Simulation summary

Compound; Symmetry; Case; Method; Remark; Result
InGaAs2; R3; neutral native As interstitial, cell size N_atoms = 32; r2SCAN; -; calculated gap between filled and empty levels 0.000 eV
YClBr2; C2/m; Se replacing Br, 1/16 substitution; evGW@r²SCAN; -; calculated gap between filled and empty levels 3.913 eV
MgO (magnesium oxide); Fm-3m; Se replacing Mg, 1/27 substitution; DD-r²SCANH; -; "calculated gap between filled and empty levels 4.185 eV; net spin moment of the cell 2 μB; largest spin moment on one atom 0.751 μB"
Cu2WO4; P-1; Ca replacing Cu (site 1 of 5), 1/8 substitution; DD-r²SCANH; -; "calculated gap between filled and empty levels 1.155 eV; net spin moment of the cell 1 μB"
Hg3Zn3S2Se4; P3m1; -; LDA; -; calculated gap between filled and empty levels 0.000 eV
In6P3As2Sb; Pm; neutral native As interstitial, cell size N_atoms = 24; HSE06; -; calculated gap between filled and empty levels 0.000 eV
YCd2SbO6; R3; neutral Sb vacancy, cell size N_atoms = 40; DD-r²SCANH; -; "calculated gap between filled and empty levels 2.024 eV; net spin moment of the cell 5 μB; largest spin moment on one atom 0.859 μB"
Na2Li2IrO4; C2/m; neutral O vacancy (3-fold site), cell size N_atoms = 27; HISS; -; "calculated gap between filled and empty levels 2.197 eV; net spin moment of the cell 3 μB; largest spin moment on one atom 0.645 μB"
InGaPSb; P-4m2; -; WC; -; calculated gap between filled and empty levels 0.000 eV
In2GaP2Sb; Cm; -; N12; -; calculated gap between filled and empty levels 0.068 eV
InAl2BAs4; R3m; neutral B vacancy, cell size N_atoms = 32; HSE06; -; calculated gap between filled and empty levels 0.000 eV
Ba2OsHO6; Cm; Rb replacing Ba, 1/10 substitution; HSE06; not the ground state; "calculated gap between filled and empty levels 1.158 eV; net spin moment of the cell 4 μB; largest spin moment on one atom 0.452 μB"